crystal	symmetry	functional	zz component of the Co electric-field-gradient tensor in its principal axis system [×10²¹ V/m²]	EFG asymmetry parameter η at the Co site	absolute value of eQV_zz/h at the cobalt nucleus [MHz]	Co NQR frequency ν_NQR (highest line) [MHz]
Y6CoRh5	Cmmm, No. 65	DFT (r2SCAN)	-0.75	0.03	7.58	1.62